wurtzite GaN with Mg on 8.33% of the cation sites and Si on 8.33% of the cation sites, stress-free, one quasi-random Ga40Mg4Si4N48 cell by r2SCAN+rVV10 → mean q_B(Ga) 1.67 e, mean q_B(Mg) 1.70 e, mean q_B(Si) 3.13 e, mean q_B(N) -1.79 e
SiO2 (amorphous, Si:OH = 6:1, model formula Si36O75H6), one HCl molecule, in the ring of 10 Si and 10 O forming one cell's limiting constriction, whose centre lies 2.24 Å from the nearest atom of the undistorted network, shortest contact 2.12 Å for H···O by PBE0-D3(BJ) on r2SCAN+rVV10 geometries (remark: not checked against measurements; the glass is a bond-switching model) → gas permeation barrier, taken as the maximum insertion energy along the easiest path through the glass with respect to the free gas 0.49 eV, diffusion barrier (highest point on the lowest-barrier path through the glass, relative to the lowest-energy site) 0.95 eV